First-principles data

[r2SCAN+rVV10] polar orthorhombic (Pca21) ZrO2 with Ge on 6.25% of the cation sites, with the dopants filling adjacent cation planes in turn, normal to the polar phase's b axis, stress-free, Zr30Ge2O64 cell, uniform polarization reversal with the polar and spacer layers swapping roles (remark: this method missed its lab check; the path passes a structure below both polar states; real films switch at far lower fields): intrinsic coercive field from the path's steepest slope (forward) = 8.6 MV/cm, intrinsic coercive field from the path's steepest slope (backward) = 9.6 MV/cm
[DFT-LDA] polar orthorhombic (Pca21) HfO2 with Al on 6.25% of the cation sites and Ta on 6.25% of the cation sites, stress-free, one quasi-random Hf28Al2Ta2O64 cell, uniform polarization reversal with the polar and spacer layers swapping roles (remark: the same calculation in r2SCAN+rVV10 missed its lab check; real films switch at far lower fields): intrinsic coercive field from the path's steepest slope (forward) = 15.9 MV/cm, intrinsic coercive field from the path's steepest slope (backward) = 14.1 MV/cm
[r²SCAN] lutetium-doped ZrO₂ in the polar Pca2_1 phase, Lu on 6.25% of cation sites with compensating V_O on 1.56% of O sites, at zero stress, one Zr₃₀Lu₂O₆₃ SQS realization, spatially uniform switching, roles of polar and spacer layers exchanged (remark: the same calculation in r2SCAN+rVV10 missed its lab check; real films switch at far lower fields): intrinsic coercive field from the path's steepest slope (forward) = 7.6 MV/cm, intrinsic coercive field from the path's steepest slope (backward) = 6.6 MV/cm
[DFT-LDA] chromium-doped ZrO₂ in the polar Pca2_1 phase, Cr on 12.5% of cation sites with compensating V_O on 3.12% of O sites, at zero stress, one Zr₂₈Cr₄O₆₂ SQS realization, spatially uniform switching, roles of polar and spacer layers exchanged (remark: the same calculation in r2SCAN+rVV10 missed its lab check; real films switch at far lower fields): intrinsic coercive field from the path's steepest slope (forward) = 14.2 MV/cm, intrinsic coercive field from the path's steepest slope (backward) = 8.4 MV/cm
[r²SCAN] polar orthorhombic (Pca21) Hf0.5Zr0.5O2 with Ga on 6.25% of the cation sites and compensating vacancies on 1.56% of the O sites, (001) film at -3% biaxial strain, one quasi-random Hf15Zr15Ga2O63 cell, uniform polarization reversal with oxygen crossing the cation planes, through Pbcm (remark: the same calculation in r2SCAN+rVV10 missed its lab check; real films switch at far lower fields): intrinsic coercive field from the path's steepest slope (forward) = 13.9 MV/cm, intrinsic coercive field from the path's steepest slope (backward) = 12.8 MV/cm
[GGA-PBEsol] polar orthorhombic (Pca21) Hf0.5Zr0.5O2 with La on 6.25% of the cation sites and compensating vacancies on 1.56% of the O sites, (111) film at 0% biaxial strain, one quasi-random Hf15Zr15La2O63 cell, uniform polarization reversal with oxygen crossing the cation planes, through Pbcm (remark: the same calculation in r2SCAN+rVV10 missed its lab check; real films switch at far lower fields): intrinsic coercive field from the path's steepest slope (forward) = 17.2 MV/cm, intrinsic coercive field from the path's steepest slope (backward) = 16.1 MV/cm
[GGA-PBEsol] orthorhombic (oIII, Pca2_1) Hf₀.₂₅Zr₀.₇₅O₂ with 6.25% of its oxygen sites left vacant without charge compensation, unstressed, one Zr₂₄Hf₈O₆₀ SQS, uniform polarization inversion, SA-type oxygen displacement across the cation planes, Pbcm structure on the path (remark: the same calculation in r2SCAN+rVV10 missed its lab check; real films switch at far lower fields): intrinsic coercive field from the path's steepest slope (forward) = 12.6 MV/cm, intrinsic coercive field from the path's steepest slope (backward) = 11.6 MV/cm
[GGA-PBEsol] wurtzite GaN with B on 12.5% of the cation sites, stress-free, one quasi-random Ga42B6N48 cell, uniform polarization reversal through the layered hexagonal structure (remark: the same calculation in r2SCAN+rVV10 missed its lab check; real films switch at far lower fields): intrinsic coercive field from the path's steepest slope (forward) = 36.6 MV/cm, intrinsic coercive field from the path's steepest slope (backward) = 36.5 MV/cm
[r2SCAN+rVV10] polar Pca2₁ HfO₂ with cation-site fractions of 6.25% Y and 6.25% Nb, unstressed, one Hf₂₈Y₂Nb₂O₆₄ SQS, uniform polarization inversion, SA-type oxygen displacement across the cation planes, Pbcm structure on the path (remark: this method missed its lab check; real films switch at far lower fields): intrinsic coercive field from the path's steepest slope (forward) = 17.2 MV/cm, intrinsic coercive field from the path's steepest slope (backward) = 17.0 MV/cm
[GGA-PBEsol] barium-doped HfO₂ in the polar Pca2_1 phase, Ba on 3.12% of cation sites with compensating V_O on 1.56% of O sites, biaxially strained (-3%) (001) film, single Hf₃₁BaO₆₃ SQS, coherent polarization reversal, O-crossing path through Pbcm (cation planes traversed) (remark: the same calculation in r2SCAN+rVV10 missed its lab check; real films switch at far lower fields): intrinsic coercive field from the path's steepest slope (forward) = 21.9 MV/cm, intrinsic coercive field from the path's steepest slope (backward) = 18.9 MV/cm
[DFT-LDA] polar orthorhombic (Pca21) Hf0.5Zr0.5O2 with Gd on 3.12% of the cation sites, Sc on 3.12% of the cation sites and compensating vacancies on 1.56% of the O sites, stress-free, one quasi-random Hf15Zr15GdScO63 cell, uniform polarization reversal with oxygen crossing the cation planes, through Pbcm (remark: the same calculation in r2SCAN+rVV10 missed its lab check; real films switch at far lower fields): intrinsic coercive field from the path's steepest slope (forward) = 16.5 MV/cm, intrinsic coercive field from the path's steepest slope (backward) = 17.7 MV/cm
[r²SCAN] w-AlN:Lu with Lu at 8.33% of cation sites, Al₄₄Lu₄N₄₈ SQS (one configuration), (0001) film strained biaxially by 0%, homogeneous +P to -P or reverse switching through the layered hexagonal structure (remark: the same calculation in r2SCAN+rVV10 missed its lab check; real films switch at far lower fields): intrinsic coercive field from the path's steepest slope (forward) = 35.6 MV/cm, intrinsic coercive field from the path's steepest slope (backward) = 35.6 MV/cm
[r2SCAN+rVV10] gadolinium-doped ZrO₂ in the polar Pca2_1 phase, Gd on 6.25% of cation sites with compensating V_O on 1.56% of O sites, biaxially strained (-1%) (111) film, single Zr₃₀Gd₂O₆₃ SQS, coherent polarization reversal, O-crossing path through Pbcm (cation planes traversed) (remark: this method missed its lab check; real films switch at far lower fields): intrinsic coercive field from the path's steepest slope (forward) = 15.2 MV/cm, intrinsic coercive field from the path's steepest slope (backward) = 13.3 MV/cm
[GGA-PBEsol] Pca2_1 HfO₂:Mo with 12.5% Mo and 6.25% charge-compensating vacancies, both on the cation sublattice, unstressed, one Hf₂₆Mo₄O₆₄ SQS, uniform polarization inversion, SA-type oxygen displacement across the cation planes, Pbcm structure on the path (remark: the same calculation in r2SCAN+rVV10 missed its lab check; real films switch at far lower fields): intrinsic coercive field from the path's steepest slope (forward) = 23.7 MV/cm, intrinsic coercive field from the path's steepest slope (backward) = 22.1 MV/cm
[GGA-PBEsol] polar orthorhombic (Pca21) ZrO2, (111) film at -3% biaxial strain, uniform polarization reversal with the polar and spacer layers swapping roles (remark: the same calculation in r2SCAN+rVV10 missed its lab check; real films switch at far lower fields): intrinsic coercive field from the path's steepest slope (forward) = 9.5 MV/cm, intrinsic coercive field from the path's steepest slope (backward) = 9.5 MV/cm
[r²SCAN] cation-deficient wurtzite Al₀.₆₇Sc₀.₃₃N with 4.17% of cation sites vacant to compensate Ge on 12.5% of cation sites, stress-free, single Al₂₄Sc₁₆Ge₆N₄₈ special quasirandom structure, collective polarization reversal through the hexagonal-BN-like intermediate (remark: the same calculation in r2SCAN+rVV10 missed its lab check; real films switch at far lower fields): intrinsic coercive field from the path's steepest slope (forward) = 16.6 MV/cm, intrinsic coercive field from the path's steepest slope (backward) = 16.2 MV/cm